Calculated properties

formula	space group	case	theory	result
strontium manganese iron oxide (SrMn3Fe4O12)	No. 71	-	PBE+U	formation enthalpy -1.94 eV per atom
HfVN2	P-6m2	-	PBEsol	atomic volume 10.0 Å³/atom
Sc-Ni-Zn compound ScNiZn2	No. 225	at the lattice parameters of TiNiZn2	PW91	net spin moment 0.00 μB per atom
yttrium gold aluminum selenide (Y2AuAlSe5)	No. 156	-	rev-vdW-DF2	atomic volume 24.6 Å³/atom
tungsten molybdenum nitride (WMo2N3)	No. 164	uniaxially strained by +2% along [0001]	PBEsol	density of states within about 0.4 eV of the Fermi energy 0.482 states/eV per atom; strain energy 7.781 meV/atom; σ (uniaxial, tension positive) 12.57 GPa
CoNiGeSi	No. 26	uniaxially strained by -3% along [100]	PBEsol	unit-cell edge length a 3.130 Å; lattice constant b 5.868 Å; lattice constant c 5.295 Å; crystal density 7.457 g/cm^3; average nearest-neighbor distance ⟨dNN⟩ 2.283 Å; shortest center-to-vertex distance in the Co coordination polyhedron 2.293 Å
TiSiC2	R3m	on the lattice of ZrSiC2	LDA (VWN)	calculated direct gap Eg,dir 1.226 eV
Nb4AsP3	No. 25	-	PET-OMat-S (machine-learned potential)	polycrystalline shear modulus in the Voigt-Reuss-Hill approximation 100.5 GPa; Hill-averaged Young's modulus 253.2 GPa; polycrystalline Poisson's ratio ν (Hill average) 0.261; aggregate compressional wave velocity VP 6.781 km s⁻¹; vt (polycrystal) 3.858 km s⁻¹; Debye temperature from elastic wave velocities 500.6 K